Computed values

LDA predicts that hexagonal C2RhTi3 [P6_3/mmc] has a mean atomic volume of 11 Å³/atom.
r2SCAN predicts that CaBeAsF [P4/nmm] has a mean atomic volume of 16 Å³/atom.